Calculated properties

Crystal; System; Functional; Remark; ΔE_ads prior to reaction (< 0 when bound) [eV]; Energy change on forming the product from the separated reactants [eV]; ΔE_r for the best of the sites examined (separated reactants to product) [eV]
amorphous SiO₂ with a surface OH density of 4.1 nm⁻²; "etch step (*O)2SiF2 + ClF3(g) → (*O)SiF3 + *OClF2 (ClF3 breaking the Si-O back bond; once the site has reacted with 1 HF), cleavage of the 1.61 Å bond of the Si initially coordinated by F at 1.57 and 1.58 Å and O at 1.60 and 1.61 Å, cell area 1.45 nm²"; RPBE//r2SCAN+rVV10; "not checked against measurements; one patch of a glass that a learned potential made; one site of one small amorphous model; the surface is metastable, as it has a lower form"; 0.27; -0.18; -0.19